[DFT (r2SCAN)] Ca₂Pt₆Pd₂P (No. 8), Ga substituting for Pt (8-fold site), 1 in 18: cell length a = 5.307 angstrom, length of lattice vector b = 17.51 angstrom, c-axis lattice parameter = 4.247 angstrom, average of the 8 shortest interatomic distances from the doping site = 2.616 angstrom, lattice volume change on a per-atom basis = -0.288 %
[rVV10] Nb₂CSe₂ (No. 166): enthalpy of formation = -0.76 eV/atom
[DFT (r2SCAN)] ilmenite-type MgSiO₃, Se substituting for Mg, 1 in 14 (remark: doubtful: a label or description may not fit the structure that was computed): average of the 6 shortest interatomic distances from the doping site = 2.405 angstrom
[SevenNet-0 (machine-learned potential)] Zn₆S₃Se₂Te (No. 8), neutral S vacancy defect (site 1 of 3), 36-atom cell, from the pure elements: formation energy = 3.34 eV